DFT results

[r2SCAN+rVV10] GeSb2Se4 [No. 160] (remark: without LO-TO splitting): top zone-centre optical mode = 217 cm-1
[r2SCAN+U+rVV10] CdMn3Br8 [No. 166], at T = 300 K: κ_lat = 1.9 W/mK, phonon thermal conductivity of the isotopically pure crystal = 1.9 W/mK, κ_lat (grain size 100 nm) = 1.5 W/mK, thermal diffusivity of the lattice = 1.3 mm²/s, constant-volume heat capacity = 1.46 MJ/(m³ K), heat-capacity-weighted anharmonic linewidth (% of frequency) = 3.9
[r2SCAN] SrCaGa4O8 [No. 44]: maximum polar-mode LO frequency ω_LO = 825 cm-1
[HSE06 + SOC] Engel's salt (KMgH9C2O10), free carriers (electrons): S (300 K, doping 1e+18 cm⁻³) = -425 μV/K, S (300 K, doping 1e+19 cm⁻³) = -233 μV/K, S (300 K, doping 1e+20 cm⁻³) = -79 μV/K
[r2SCAN] BaCa(BO3)F [No. 8]: maximum polar-mode LO frequency ω_LO = 1324 cm-1
[r2SCAN+rVV10] In4SnSe8 [No. 160], at T = 600 K: single-grain lattice thermal conductivity κ_l (a axis, 100 nm grain) = 0.65 W/mK, phonon thermal conductivity in the b direction inside one 100 nm grain = 0.65 W/mK, κ_L along c in a single 100 nm grain = 0.70 W/mK
[r2SCAN] LiMg(NH3)2(BH4)3 [No. 176]: mean onsite force constant of the lithium atoms = 25 N/m, mean onsite force constant of the magnesium atoms = 136 N/m, mean onsite force constant of the boron atoms = 501 N/m, mean onsite force constant of the nitrogen atoms = 819 N/m, mean onsite force constant of the hydrogen atoms = 186 N/m
[r2SCAN + SOC] RhPO4 [No. 74], positive charge carriers (holes) (remark: The undoped crystal's own electrons and holes change the coefficient by 10 μV/K or more up to 10¹⁸ per cm³ at 900 K, and the second set's often at heavier doping and lower temperature too. Those values hang on the gap, and on giving electrons and holes the same relaxation time. r2SCAN usually makes a gap too narrow. HSE06 gives these bands a gap of 3.14 eV): max. power factor/τ (T = 300 K) = 6.6 ×10¹⁰ W/(m K² s), max. power factor/τ (T = 600 K) = 8.9 ×10¹⁰ W/(m K² s), max. power factor/τ (T = 900 K) = 10 ×10¹⁰ W/(m K² s)
[r2SCAN + SOC] H-type La2Si2O7 [P-1], electrons (remark: The electrons are so heavy that they may hop rather than move in bands, which the calculation assumes): S (600 K, doping 1e+18 cm⁻³) = -900 μV/K, S (600 K, doping 1e+19 cm⁻³) = -702 μV/K, S (600 K, doping 1e+20 cm⁻³) = -504 μV/K, S (600 K, doping 1e+21 cm⁻³) = -304 μV/K
[r2SCAN] 8H perovskite NaBa4Ru3O12, at T = 600 K: third-order anharmonic force in classically sampled thermal configurations as a percent of the harmonic force = 24, percentage contribution of four-phonon processes to the scattering of heat-carrying phonons = 16, 100 × κ_C/(κ_P + κ_C) = 37
[HSE06 + SOC] Cu2CdGeTeS3 [No. 8]: intrinsic carrier density at 600 K = 2.7e+14 per cm³, intrinsic carrier density at 900 K = 2.8e+16 per cm³
[r2SCAN+U] CoTa2O6 [No. 136], at T = 600 K: single-grain lattice thermal conductivity κ_l (a axis, 100 nm grain) = 2.9 W/mK, phonon thermal conductivity in the b direction inside one 100 nm grain = 2.9 W/mK, κ_L along c in a single 100 nm grain = 2.6 W/mK